CHCCHO adsorbate on Cu(111) by detailed balance with unit sticking on r2SCAN+rVV10//rev-vdW-DF2 (remark: the same calculation in rev-vdW-DF2 missed its lab check on binding energies) → desorption rate constant at 200 °C, log10(k/s⁻¹) -5.9, desorption rate constant at 300 °C, log10(k/s⁻¹) -1.7, desorption rate constant at 400 °C, log10(k/s⁻¹) 1.2